Simulation summary

| Compound | Case | Method | Remark | Activation energy from the adsorbed state [eV] | Energy of the transition state with respect to the infinitely separated reactants [eV] | Reverse activation barrier E_a,r with respect to the adsorbed products [eV] | Overall activation energy (maximum energy increase from any state to any later state, including desorption) [eV] |
|---|---|---|---|---|---|---|---|
| α-cristobalite SiO2(101) with 4.9 single silanols per nm² | reaction O-H* + Si(OMe)4 + MeNH2 → O-Si(OMe)3* + MeOH + MeNH2 (first ligand exchange), 1.63 nm² cell | RPBE//r²SCAN+rVV10 | r2SCAN+rVV10 missed its lab check on barriers | 0.62 | 0.49 | 1.17 | 0.62 |